DFT results

[HSE06 hybrid DFT] Zr-site Al near the a-ZrO2/a-Al2O3 interface, 2.7 Å from interface 1 in a-ZrO2, coordinated by 8 O (remark: one site in one model; includes a wider rearrangement of the stack; involves a charge at which the stack's own anions bond to each other; not converged with the cell's size; this method missed its lab check; includes rebonding): mass-weighted displacement ΔQ between the charge states (+1/-1) = 13.6 amu^½ Å
[HISS] cubic diamond (C), Pt_C defect, spin magnetic moments of 0 and 1 μB in charge states +2 and +1, respectively: mass-weighted displacement ΔQ between the charge states (+2/+1) = 1.68 amu^½ Å, largest displacement of an atom between the charge states (+2/+1) = 0.12 Å
[DD-r2SCAN] ZrHfO4 [Pc], Rh_Hf defect, N↑ − N↓ equivalent to 1 μB at q = -2 and 0 μB at q = -3, higher-lying local minimum at q = -3: mass-weighted displacement ΔQ between the charge states (-2/-3) = 4.09 amu^½ Å, largest displacement of an atom between the charge states (-2/-3) = 0.61 Å
[HISS] alpha-Al2O3 [R-3c], interstitial Fe, net spin 3 μB at charge +1 and 2 μB at charge 0: mass-weighted displacement ΔQ between the charge states (+1/0) = 1.16 amu^½ Å, largest displacement of an atom between the charge states (+1/0) = 0.08 Å
[HISS] A-La2O3, Fe_La defect, spin magnetic moments of 6 and 5 μB in charge states +1 and 0, respectively: mass-weighted displacement ΔQ between the charge states (+1/0) = 3.58 amu^½ Å, largest displacement of an atom between the charge states (+1/0) = 0.23 Å
[DD-r2SCAN] AlN, Al_i defect, spin magnetic moments of 0 and 1 μB in charge states +1 and 0, respectively: mass-weighted displacement ΔQ between the charge states (+1/0) = 2.56 amu^½ Å, largest displacement of an atom between the charge states (+1/0) = 0.37 Å
[HISS] alpha-quartz SiO2 [P3221], F on O's site next to S on O's site, net spin 1 μB at charge 0 and 0 μB at charge -1, in a metastable form at charge -1 (remark: one charge is never the lowest (negative U)): mass-weighted displacement ΔQ between the charge states (0/-1) = 8.13 amu^½ Å, largest displacement of an atom between the charge states (0/-1) = 0.62 Å
[r2SCAN meta-GGA] ZnGaInO4 [P2/m], Zn_Ga-V_Ga pair, ordered cations, spin moment of 3 μB in the +1 charge state and 2 μB in the 0 charge state, with the +1 state in a metastable geometry (remark: the same atoms are lower as another defect; one charge would lose its carrier to a band): mass-weighted displacement ΔQ between the charge states (+1/0) = 3.88 amu^½ Å, largest displacement of an atom between the charge states (+1/0) = 0.70 Å